Calculated properties

Q: What does r²SCAN + harmonic transition-state theory give for a near-interface Si dangling-bond defect (two Ge neighbors, one O neighbor) in HfO2/SiO2/strained Si0.75Ge0.25(001) (lattice-matched in plane to Si) (0.4 Å into the Si0.75Ge0.25 from interface 4, the lower (001) face of Si0.75Ge0.25 against SiO2, total charge +1, reaction: Si-H + H on an anion → bare Si + H2) (remark: one path at one site in one model; only H's modes are counted; no tunnelling; the same calculation in HSE06 missed its lab check)?
A: The deuterium kinetic isotope effect (k_H/k_D) for the backward reaction at 125 °C is 2.9 and the deuterium kinetic isotope effect (k_H/k_D) for the backward reaction at 400 °C is 2.4.

Task: estimate the r²SCAN + harmonic transition-state theory result for the •Si≡Si3 defect near the Si2N2O/Si(001) interface (1.0 Å into the Si from interface 2, total charge -1, reaction: Si-H + H in a bond of the channel → bare Si + H2) (remark: one path at one site in one model; the bonds that change differ from those named; the products have a lower arrangement; only H's modes are counted, with one too many at the saddle; no tunnelling; the same calculation in HSE06 missed its lab check).
Answer: deuterium kinetic isotope effect (k_H/k_D) for the backward reaction at 125 °C 1.7 and deuterium kinetic isotope effect (k_H/k_D) for the backward reaction at 400 °C 1.5

Task: estimate the r²SCAN + harmonic transition-state theory result for Si dangling bond with two Si and one O back bonds near the interface of Si(001) with a HfO2/SiO2 stack (0.6 Å into the Si from interface 1, the upper (001) face of Si against SiO2, total charge 0, reaction: Si-H → bare Si + H on a nearby anion) (remark: one path at one site in one model; the products have a lower arrangement; only H's modes are counted; no tunnelling; the same calculation in HSE06 missed its lab check).
Answer: deuterium kinetic isotope effect (k_H/k_D) for the backward reaction at 125 °C 1.3 and deuterium kinetic isotope effect (k_H/k_D) for the backward reaction at 400 °C 1.3

Task: estimate the r²SCAN + harmonic transition-state theory result for a regular O atom near the interface of amorphous Al2O3 on amorphous InGaZnO4 (5.1 Å into the amorphous Al2O3 from interface 2, total charge +1, reaction: O-H → H on another O, sought towards the channel's middle) (remark: one path at one site in one model; only H's modes are counted, with one too many at the saddle; no tunnelling; not checked against measurements).
Answer: deuterium kinetic isotope effect (k_H/k_D) for the backward reaction at 125 °C 2.2 and deuterium kinetic isotope effect (k_H/k_D) for the backward reaction at 400 °C 1.6

Q: What does r²SCAN + harmonic transition-state theory give for a near-interface dangling-bond defect on a C atom bonded to three Si atoms, in SiO2 on the polar (0001)/(000-1) surfaces of 4H-SiC (0.8 Å into the 4H-SiC from interface 2, the C face, (000-1), of 4H-SiC against SiO2, total charge 0, reaction: C-F + H2O → C-OH + HF) (remark: one path at one site in one model; an end point may not be fully relaxed; only H's modes are counted, with one too many at the saddle; no tunnelling; not checked against measurements)?
A: The deuterium kinetic isotope effect (k_H/k_D) for the backward reaction at 125 °C is 0.9 and the deuterium kinetic isotope effect (k_H/k_D) for the backward reaction at 400 °C is 1.0.

Task: estimate the r²SCAN + harmonic transition-state theory result for a-HfO2/a-InGa3Zn2O8 interface with a nearby oxygen vacancy (2.0 Å into the amorphous HfO2 from interface 1, total charge +1, reaction: H in the O vacancy → the vacancy + H on a nearby anion) (remark: one path at one site in one model; may include a change elsewhere in the stack; the products have a lower arrangement; only H's modes are counted; no tunnelling; not checked against measurements).
Answer: deuterium kinetic isotope effect (k_H/k_D) for the backward reaction at 125 °C 4.0 and deuterium kinetic isotope effect (k_H/k_D) for the backward reaction at 400 °C 2.4

Q: What does r²SCAN + harmonic transition-state theory give for a threefold-coordinated Si atom with one dangling bond and three O neighbours, near the interface between SiO2 and Si0.75Ge0.25(001) strained to the Si lattice (3.6 Å into the amorphous SiO2 from interface 2, total charge 0, reaction: Si• + H2 → Si-H + H) (remark: one path at one site in one model; the products have a lower arrangement; only H's modes are counted; no tunnelling; the same calculation in HSE06 missed its lab check)?
A: The deuterium kinetic isotope effect (k_H/k_D) for the backward reaction at 125 °C is 2.3 and the deuterium kinetic isotope effect (k_H/k_D) for the backward reaction at 400 °C is 1.8.

Q: What does r²SCAN + harmonic transition-state theory give for an O vacancy near the interface of amorphous Al2O3 on amorphous InGaZn4O7 (0.1 Å into the amorphous Al2O3 from interface 1, total charge +2, reaction: H in the O vacancy + H on a nearby anion → the vacancy + H2) (remark: one path at one site in one model; an end point may not be fully relaxed; more than one step, with one saddle converged; only H's modes are counted; no tunnelling; not checked against measurements)?
A: The deuterium kinetic isotope effect (k_H/k_D) for the backward reaction at 125 °C is 2.9 and the deuterium kinetic isotope effect (k_H/k_D) for the backward reaction at 400 °C is 2.2.